When a surface Hf atom (bonded to 6 O, and to Cl of the adsorbate; 1.4 Å below the adsorbate-free surface's top heavy atom) beside intact adsorbed SiMeCl3 on amorphous HfO2 surface at a coverage of 6.7 OH per nm² (at a coverage of 0.84/nm²) is calculated with PBEsol ΔSCF on r²SCAN+rVV10 geometries (remark: its lab check passed, but had no case like this; one small patch, and a learned potential made the glass; at best metastable, as a reacted form is lower; a bond of the surface opens; less sure for a transition metal in a compound), the XPS chemical shift of Hf 4f7/2 from the substrate component is 0.65 eV. When the band of the scissor of CH2 bonded to two C (mixed with the bend of CH bonded to two C and Ir; C-C stretch of CH bonded to two C and Ir; 5 modes per cell) at the reacting site after the step O-H* + Ir(EtCp)(cod) → O-Ir(cod)* + EtCpH (cod = 1,5-cyclooctadiene) on low-cristobalite SiO2(101) (single-silanol coverage: 4.9 nm⁻²) (cell covering 1.6 square nanometres) is calculated with r²SCAN+rVV10 (remark: not checked against measurements; the product may have lower forms), the IR intensity per cell with the field normal to the surface is 6.2 km/mol.